Calculated properties

HSE06 run on GaAs, Cᵢ, net spin 1 μB at charge +1 and 2 μB at charge 0, in a metastable form at charge +1 (remark: the spin is unsure) finished: total mass-weighted distortion ΔQ (+1/0) = 1.63 amu^½ Å, maximum displacement of any atom between the q = +1 and q = 0 geometries = 0.06 Å
HISS run on regular Si-O bond near the interface of SiO2 on relaxed Si0.25Ge0.75(001), 2.1 Å into the amorphous SiO2 from interface 1, total charge 0, reaction: among the atoms of Si-O + H2, a step that breaks Si-O and H-H and forms Si-H and O-H (remark: one path at one site in one model; not checked against measurements) finished: energy of the initial state with respect to the neutral site plus free H₂ = 0.04 eV, energy of the final state with respect to the neutral site plus free H₂ = 1.91 eV
r2SCAN on r2SCAN+rVV10 geometries run on amorphous TiSi2O6, reaction Si-O + H2O → Si-OH + H-O of one molecule with one Si-O bond, at one 1.61 Å bond picked as typical, with the attacked Si bonded to 4 O, and the leaving O to 2 Si at an angle of 155° to the bond (remark: barely checked against measurements; a learned potential made the glass; other bonds change too; probably about 0.2 eV too low, to judge by coupled cluster on molecules; the search is unsure in glasses with a metal) finished: energy of the transition state with respect to the separated reactants (free molecule and glass) = 1.36 eV
harmonic transition-state theory on RPBE//rev-vdW-DF2 run on elementary step CH₃C(CH)C(CH₂)CH₃* → CH₃C(CH)C(CH)CH₃* + H* at the Al/Ru-terminated (110) surface of RuAl finished: lg(k_fwd/s⁻¹) at 200 °C = 9.0, lg(k_fwd/s⁻¹) at 300 °C = 9.7, lg(k_fwd/s⁻¹) at 400 °C = 10.2, log10(k_rev/s⁻¹) at 300 °C, per site at unit coverages = 4.8
r²SCAN run on amorphous oxide of In and Ga in the atomic ratio 1:1, O atom (bonded to 3 In and 1 Ga; 3.07 Å from the defect) at an O vacancy holding one H (charge -1; as H on metal; the missing O was bonded to 2 In and 2 Ga; nearest metals Ga at 1.9 Å, In at 2.1 Å, In at 2.2 Å, Ga at 2.3 Å and Ga at 3.6 Å) (remark: not checked against measurements; a learned potential made the glass; metals trap two of the electrons, and in HSE06 such forms are almost never as stable as charge +1; without the cell's charged background, about 0.2 eV higher per unit of positive charge; with the core hole its sign may differ) finished: initial-state ΔBE(O 1s) vs. the O mean in the defect-free film = -0.06 eV, initial-state O 1s core-level shift (CLS) from the same atom's binding energy in the pristine structure = 0.20 eV
RPBE ΔSCF on r2SCAN+rVV10 geometries run on Ru(0001), with a full layer of H in fcc hollows, C atom (bonded to F, and to 3 Ru of the surface) of intact adsorbed CF, coverage 0.99 per nm² (remark: not checked against measurements; at best metastable, as a reacted form is lower; a bond of the surface opens) finished: XPS chemical shift of C 1s vs. C bonded to 4 H in CH₄(g) (adsorbate-free surface work function added) = -0.98 eV
optB88-vdW//rev-vdW-DF2 run on the reaction HCOOH* → HCOO* + H* on Mo(110) precovered with 1.8 CH2CHCHCH2 per nm², 1.12 nm² cell (remark: the same calculation in rev-vdW-DF2 missed its lab check on clean surfaces' barriers; the layer has a lower arrangement that the search missed) finished: barrier height from the adsorbed reactant to the transition state = 0.59 eV, activation barrier for the back reaction starting from separately adsorbed products = 1.94 eV, coverage-induced shift of the transition-state energy from its clean-surface value, both relative to the gas phase = -0.06 eV
harmonic transition-state theory on r2SCAN+rVV10//rev-vdW-DF2 run on the reaction (CH3)3CNH2* → CH3C(CH2)(CH3)NH2* + H* on Rh(111) precovered with 6.0 Cl per nm², 1.01 nm² cell (remark: the same calculation in rev-vdW-DF2 missed its lab check on clean surfaces' barriers; the barrier may be too high, as the path starts above the reactants' lowest state; the slab's lower magnetic state isn't used; may be too fast, as any rise to the separated fragments isn't counted) finished: lg(k_fwd/s⁻¹) at 200 °C = 5.5, lg(k_fwd/s⁻¹) at 300 °C = 6.8, lg(k_fwd/s⁻¹) at 400 °C = 7.6
r²SCAN run on amorphous In-Ga-Zn-O (In:Ga:Zn = 4:1:1), O atom (bonded to 3 In and 1 Ga at 1.93 to 2.24 Å), defect-free, quenched sample 5 (remark: such values missed their lab check; a learned potential made the glass; the sign means little, as η is near 1) finished: NQCC C_Q for ¹⁷O = 1.80 MHz, EFG tensor asymmetry = 0.93
HSE06 run on Si2CN4 (Aea2), interstitial Cl (remark: this charge state isn't settled) finished: nearest-neighbour Cl–C distance, charge state -3 = 1.87 Å
r2SCAN on HSE06 geometries run on ZrHfO₄ (No. 7), nearest-neighbor Y_Zr–Ta_Hf pair, polar orthorhombic phase, Hf and Zr in alternate (001) planes, charge +1, spin 1/2, about C1 symmetry, nucleus: Hf with 7 O at 2.09 to 2.26 Å, 2.11 Å from the atom with the most spin (remark: a lower, rearranged state exists; the isotropic part lacks core polarization) finished: ¹⁷⁷Hf Fermi contact hyperfine interaction = -18.3 MHz, ¹⁷⁷Hf anisotropic hyperfine parameter b (A∥ = a + 2b) = -0.55 MHz
HSE06 on r2SCAN geometries run on non-crystalline InGaZnO₄ formed by cooling at 3 kelvin per picosecond, In atom (bonded to 5 O at 2.04 to 2.26 Å), defect-free, quenched sample 6 (remark: such values missed their lab check, which had only other elements; a learned potential made the glass) finished: ¹¹⁵In quadrupolar coupling constant C_Q = 107 MHz
TASK run on interstitial H near the interface of HfO2 on Si(001), 0.8 Å into the amorphous HfO2 from interface 2, the lower (001) face of Si against HfO2, bonded to 1 O at charge +1, bonded to 2 Hf at charge -1 (remark: one site in one model; its depth differs with its charge; the same calculation in HSE06 missed its lab check) finished: Fermi energy relative to the Si VBM at which charge states +1 and -1 are equally stable = 0.75 eV
HISS run on V_O defect in the interface region of a-La₂O₃ on a-SiO₂, 3.3 Å into the amorphous SiO2 from interface 1, at a site bonded to 2 Si (remark: one site in one model; the same calculation in HSE06 missed its lab check) finished: effective correlation energy U for defect charge q = +1 = -0.68 eV, effective correlation energy U for defect charge q = 0 = 4.02 eV
r2SCAN + harmonic transition-state theory run on an O vacancy near the interface of Al2SiO5 on GaN(0001), 5.0 Å into the amorphous Al2SiO5 from interface 1, the Ga face, (0001), of GaN against Al2SiO5, total charge 0, reaction: the O vacancy + H2 → 2 H on its cations (remark: one path at one site in one model; may include a change elsewhere in the stack; only H's modes are counted; no tunnelling; not checked against measurements) finished: hydrogen-to-deuterium isotope effect on the forward reaction rate at 125 °C = 2.0, hydrogen-to-deuterium isotope effect on the forward reaction rate at 400 °C = 2.0, KIE (kH/kD) of the reverse reaction at 125 °C = 2.0, KIE (kH/kD) of the reverse reaction at 400 °C = 1.7
PBEsol ΔSCF on r2SCAN+rVV10 geometries run on α-cristobalite SiO2(101) with 4.9 single silanols per nm², Sb atom (in C2H7NOSb; bonded to O and N, and to O of the surface) of the adsorbed product of the step O-Sb(NMe2)2* + H2O → O-Sb(NMe2)(OH)* + HNMe2 (earlier: Sb(NMe2)3 binds at O-H and loses NMe2 as HNMe2), coverage 0.61 per nm² (remark: its lab check passed, but had no case like this; its calibration, in a metal, may not carry over; the product may have lower forms; less sure, as electrons probably drifted into a level that the hole pulls down) finished: BE(Sb 3d5/2) relative to E_vac of the surface prior to adsorption (single-line experimental calibration) = 536.49 eV
r²SCAN run on amorphous form of In₂O₃, 108 O atoms, defect-free, quenched sample 5 (remark: such values missed their lab check; a learned potential made the glass) finished: all-site mean magnitude of C_Q (e²qQ/h) for ¹⁷O = 2.92 MHz, ¹⁷O QCC C_Q (mean magnitude over the 30 oxygen atoms coordinated to 3 metal centers) = 4.52 MHz, ¹⁷O QCC C_Q (mean magnitude over the 76 oxygen atoms coordinated to 4 metal centers) = 2.30 MHz
GGA-PBEsol run on interstitial N at the (101) twin boundary in MnP-type NiSi, one solute atom per 1.01 nm² (remark: not checked against measurements) finished: interstitial segregation energy from bulk NiSi at the lowest-energy segregation site (negative if exothermic) = -1.54 eV
r2SCAN on HSE06 geometries run on zinc-blende BN, nearest-neighbor Hᵢ–Va_N pair, charge +1, spin 1/2, about C3v symmetry, nucleus: N with 4 B at 1.49 to 1.58 Å, 2.98 Å from the atom with the most spin, mean of 3 alike (remark: in a test radical the isotropic part was over 25% off the all-electron value) finished: isotropic hyperfine parameter A_iso of ¹⁴N = 3.33 MHz, dipolar hyperfine coupling T of ¹⁴N (A∥ = A_iso + 2T) = 1.24 MHz
optB86b-vdW on r2SCAN geometries run on Nb2N (P-31m), In on Nb's site, rich limits set by the pure elements or spontaneous vacancies, ignoring other compounds (remark: not checked against measurements) finished: In impurity formation energy in the Nb-rich limit, referenced to bulk In = 3.01 eV, In impurity formation energy in the N-rich limit, referenced to bulk In = 1.43 eV
PBEsol on HSE06 geometries run on wurtzite GaN (P63mc), Ca on Ga's site next to In on Ga's site, charge +1, spin 1, about Cs symmetry, nucleus: In with 4 N at 2.08 to 2.12 Å, part of the defect, 4.83 Å from the atom with the most spin (remark: the isotropic part lacks core polarization) finished: ¹¹⁵In isotropic hyperfine constant = -13.8 MHz, anisotropic ¹¹⁵In hyperfine interaction constant b (A∥ = a + 2b) = 1.22 MHz
a mean-field microkinetic model on optB88-vdW//rev-vdW-DF2 (worse than guessing on published processes) run on platinum thermal ALD on Pt(111), precursor Pt(CH₃)₂(CO)₂, second reactant O₂, third reactant H₂, doses: 10 Pa for 2 s then 100 Pa for 10 s then 100 Pa for 10 s, with 5 s purges (remark: this model missed its lab check; the model has no sink for the precursor's carbon, so any that stays limits growth; saturation is unsure, as dense layers rebuild the surface) finished: T_low of the atomic layer deposition window, scanned from 50 to 400 °C = 175 °C
r²SCAN run on amorphous In-Ga-Zn-O (In:Ga:Zn = 10:1:1), O atom (bonded to 4 In; 2.57 Å from the defect) at an O vacancy holding one H (charge -1; as H on metal; the missing O was bonded to 3 In and 1 Ga; nearest metals In at 1.8 Å, Ga at 1.9 Å, In at 2.4 Å, In at 2.8 Å and In at 3.4 Å) (remark: such values missed their lab check; a learned potential made the glass; it may ionize in a larger cell; metals trap two of the electrons, and in HSE06 such forms are almost never as stable as charge +1) finished: NQCC C_Q for ¹⁷O = -3.48 MHz, EFG tensor asymmetry = 0.81
r2SCAN-D4/SMD//B3LYP-D4 run on the aqueous cleavage of the Ga-N bond of [Ga(OH)3-NH2]⁻ (a cluster model of GaN in an alkali) by F⁻, 3 further explicit waters, etchant at 1 mol/L, a path on which the metal first binds the new group (remark: this method missed its lab check; continuum solvation is poor at so high a charge; the metal has fewer neighbors than in many solids, so may react far more easily than its film; the metal may hold too few waters; ωB97M-V's barriers on metals are below measured ones) finished: Gibbs energy of activation at 25 °C taken as the largest increase from the reactants or any preceding minimum = 31.2 kJ/mol, lg(k/s⁻¹) per bond from Eyring theory at 25 °C and c(etchant) = 1 mol/L = 7.3